Calculated properties

Compound, Symmetry, System, Method, Remark, Result
cadmium telluride (CdTe), -, "substitutional Bi on the Cd site (Bi(Cd)), in the growth that favours it most, with chemical potentials relative to the elements of 0 eV for Bi and -0.59 eV for Cd", r2SCAN+rVV10 with HSE06 band edges, not checked against measurements, formation energy with Fermi level at valence band top (charge +1) 0.06 eV; formation energy with Fermi level at valence band top (charge -1) 3.27 eV; formation energy with Fermi level in mid gap 0.84 eV
tetragonal ordered In0.5Al0.5P, P-4m2, "substitutional Hf on the In site (Hf(In)), in the growth that favours it most, with chemical potentials relative to the elements of -2.71 eV for Hf and -0.6 eV for In", r2SCAN with HSE06 band edges + a polaron self-interaction correction, not checked against measurements, formation energy with Fermi level at valence band top (charge 0) 2.46 eV
MgZnSe2, P-4m2, "Au on Mg's site, an ordered alloy, in the growth that favours it most, with chemical potentials relative to the elements of 0 eV for Au and -2.77 eV for Mg", r2SCAN+rVV10 with HSE06 band edges + a polaron self-interaction correction, not checked against measurements, formation energy with Fermi level at valence band top (charge 0) 1.04 eV
cubic scandium oxide, -, "C interstitial defect (C(i)), in the growth that favours it most, with chemical potentials relative to the elements of 0 eV for C", r2SCAN with HSE06 band edges, a lower state may be missing; not checked against measurements, formation energy with Fermi level at valence band top (charge -1) 9.06 eV; formation energy with Fermi level at valence band top (charge -2) 13.39 eV
greenockite (cadmium sulfide), -, "substitutional Er on the Cd site (Er(Cd)), in the growth that favours it most, with chemical potentials relative to the elements of -3.6 eV for Er and 0 eV for Cd", r2SCAN+rVV10 with HSE06 band edges + a hydrogenic model with r2SCAN's band mass, the guest's 4f shell is frozen; not checked against measurements, formation energy with Fermi level at valence band top (charge 0) 1.34 eV
gallium phosphide (GaP), -, "substitutional F on the P site (F(P)), in the growth that favours it most, with chemical potentials relative to the elements of -3.88 eV for F and -1.05 eV for P", r2SCAN with HSE06 band edges, an unsure finite-size correction; not checked against measurements, formation energy with Fermi level at valence band top (charge -3) 8.65 eV; formation energy with Fermi level at valence band top (charge -4) 11.32 eV
monoclinic Al7BN8, Cm, "substitutional Co on the B site (Co(B)), an ordered alloy, in the growth that favours it most, with chemical potentials relative to the elements of 0 eV for Co and -1.72 eV for B", r2SCAN with HSE06 band edges, the host itself is unstable; the chemical potentials are unsure; an unsure finite-size correction; not checked against measurements, formation energy with Fermi level at valence band top (charge -4) 17.56 eV
cubic ordered Ga0.25Al0.75P, P-43m, "substitutional Li on the Ga site (Li(Ga)), an ordered alloy, in the growth that favours it most, with chemical potentials relative to the elements of -1.19 eV for Li and -0.94 eV for Ga", r2SCAN with HSE06 band edges + a polaron self-interaction correction, not converged with the cell's size; not checked against measurements, formation energy with Fermi level at valence band top (charge -1) 3.24 eV
fluorite calcium fluoride, -, "substitutional Nb on the Ca site (Nb(Ca)), in the growth that favours it most, with chemical potentials relative to the elements of 0 eV for Nb and -4.25 eV for Ca", r2SCAN with HSE06 band edges, not checked against measurements, formation energy with Fermi level at valence band top (charge +2) -9.77 eV; formation energy with Fermi level at valence band top (charge +1) -5.34 eV; formation energy with Fermi level at valence band top (charge 0) 2.72 eV; formation energy with Fermi level at valence band top (charge -1) 11.74 eV; formation energy with Fermi level in mid gap -0.62 eV
monoclinic ordered Ga0.125Al0.875N, Cm, "substitutional vanadium on the Ga site, an ordered alloy, in the growth that favours it most, with chemical potentials relative to the elements of -1.68 eV for V and -0.27 eV for Ga", r2SCAN with HSE06 band edges, not checked against measurements, formation energy with Fermi level at valence band top (charge +2) -2.73 eV; formation energy with Fermi level at valence band top (charge +1) -1.03 eV; formation energy with Fermi level at valence band top (charge 0) 1.53 eV; formation energy with Fermi level at valence band top (charge -1) 6.29 eV; formation energy with Fermi level at valence band top (charge -2) 11.89 eV; formation energy with Fermi level in mid gap 1.53 eV
ordered In0.25Al0.75P, No. 215, "erbium dopant on an indium site, atomically ordered alloy, growth limit most favourable to defect formation, erbium and indium chemical potentials of -2.9 and 0 eV, respectively, measured from the elements", r2SCAN with HSE06 band edges, the defect may not keep this charge in a larger cell; the guest's 4f shell is frozen; not checked against measurements, formation energy with Fermi level at valence band top (charge +1) 2.40 eV; formation energy with Fermi level at valence band top (charge -1) 4.81 eV
monoclinic ordered In0.125Al0.875N, Cm, "Zn interstitial defect (Zn(i)), an ordered alloy, with chemical potentials relative to the elements of -0.03 eV for Zn", r2SCAN with HSE06 band edges, a lower state may be missing; not checked against measurements, formation energy with Fermi level at valence band top (charge -1) 12.06 eV; formation energy with Fermi level at valence band top (charge -2) 16.91 eV